Task: estimate the DFT (r2SCAN) result for Y2V4Si3C3 [C2/c].
Answer: magnetisation 0.042 T and spin polarisation at Fermi level 2 %

Q: What does DFT (r2SCAN) give for NiPd6Zn2 [Fmmm]?
A: The magnetisation is 0.14 T and the spin polarisation at Fermi level is -36 %.

Q: What does DFT (r2SCAN) give for Fe4RhV [F-43m, #216]?
A: The magnetisation is 1.34 T and the spin polarisation at Fermi level is -75 %.

Q: What does DFT (r2SCAN) give for Fe6GaGe [P-6m2, #187]?
A: The magnetisation is 1.81 T and the spin polarisation at Fermi level is -23 %.

Q: What does r2SCAN+rVV10 give for Bi2NiY6 [P-62m, #189]?
A: The magnetisation is 0.21 T and the spin polarisation at Fermi level is 29 %.

Task: estimate the DFT (r2SCAN) result for FeNNb [P4/nmm, #129].
Answer: magnetisation 0.76 T and spin polarisation at Fermi level -47 %

Task: estimate the r2SCAN+rVV10 result for Br12NiSc7 [R-3, #148].
Answer: magnetisation 0.023 T

Q: What does r2SCAN+U give for Cu3F12Na4Tl [Im-3, #204]?
A: The magnetisation is 0.089 T and the spin polarisation at Fermi level is 100 %.